ordered GaSb<sub>0.2</sub>As<sub>0.8</sub> (I-4), (2 1 1) surface plane by r2SCAN+rVV10 -> surface energy γ 0.94 J/m^2
FeGe16Si6O44(PO4) (P1), (101) surface by DFT-r2SCAN -> surface energy γ 1.32 J/m^2
BaSr3O4 (Pm-3m), (110) surface by r2SCAN+rVV10 -> surface energy γ 0.91 J/m^2
LaRh<sub>2</sub>P<sub>2</sub> (P4/nmm), (1 1 2) surface plane by DFT-r2SCAN -> surface energy γ 1.07 J/m^2
ScNbN (P4/nmm), (1 1 2) surface plane by DFT-r2SCAN -> surface energy γ 1.85 J/m^2
CsMgPO4 (Pnma), (001) surface by DFT-r2SCAN -> surface energy γ 0.61 J/m^2
LiAl<sub>2</sub>AsS<sub>2</sub> (I-4m2), (1 1 6) surface plane by r2SCAN+rVV10 -> surface energy γ 0.78 J/m^2
Cu<sub>2</sub>Te<sub>3</sub> (C2/m), (1 1 3) surface plane by r2SCAN+rVV10 -> surface energy γ 0.37 J/m^2
W4C3O2 (R-3m), (0001) surface by DFT-r2SCAN -> surface energy γ 0.04 J/m^2
NbCoSi (F-43m), (110) surface, no spin by DFT-r2SCAN -> surface energy γ 2.85 J/m^2
fluorite-type MgF<sub>2</sub> (Fm-3m), (2 1 1) surface plane by DFT-r2SCAN (remark: perhaps lowered by a distortion) -> surface energy γ 0.59 J/m^2
Ta<sub>6</sub>CN<sub>2</sub> (P-31m), (11-21) surface plane by DFT-r2SCAN -> surface energy γ 2.72 J/m^2